With r2SCAN, we obtain for Si: the Si(001) surface with 1 Cl, 1 P, 1 Si and 2 H added, structure 5687a9 an energy relative to the starting structure of -0.02 eV.